Simulation summary

compound & symmetry & system & theory & remark & substitution energy [eV] \\
\hline
ordered W0.75Mo0.25Se0.75Te1.25 & P3m1, no. 156 & Nb substitutional on W (next to 6 Se), substituted fraction x = 1/9 & rVV10 & - & -1.36 \\
MoN2 & P-6m2, no. 187 & As substitutional on N, substituted fraction x = 1/36 & SevenNet-0 (machine-learned potential) & - & 3.33 \\
hexagonal GeSb4Te7 & - & Lu substitutional on Sb (site 1 of 2), substituted fraction x = 1/12 & optB88-vdW & doubtful: it includes the strain energy of another functional's geometry & -3.00 \\
chalcopyrite ZnSnP2 & - & As substitutional on Zn, substituted fraction x = 1/8 & MACE-MPA-0 (machine-learned potential) & - & 1.76 \\
K2HfH6 & P-62m, no. 189 & Rb substitutional on K, substituted fraction x = 1/12 & PBEsol & - & 0.19 \\
Hf2Zr2NbN5 & I4mm, no. 107 & P substitutional on N (next to 4 Hf and 2 Zr), substituted fraction x = 1/25 & HSE06 & - & 3.40 \\
La2Au3ZnGa4 & P-4m2, no. 115 & Ge substitutional on Ga (site 1 of 3), substituted fraction x = 1/16 & PBEsol & - & 0.20 \\
Y3Co2Sn3 & P-1, no. 2 & Pb substitutional on Sn (3-fold site), substituted fraction x = 1/12 & r²SCAN & - & 0.67 \\